First-principles data

Compound & Symmetry & System & Theory & Remark & Result \\
\hline
Ti3Ta2Nb2N7 & Cm & neutral Ta monovacancy (VTa) (site 1 of 2), 42-atom cell & DFT-r2SCAN & - & DOS within ~0.4 eV of EF 0.421 states/eV per atom \\
Y2SnC & P63/mmc & (11-20) face, 5.4 Å film & DFT-HSE06 & doubtful: it includes the strain energy of another functional's geometry & surface energy γ 1.3 J m⁻² \\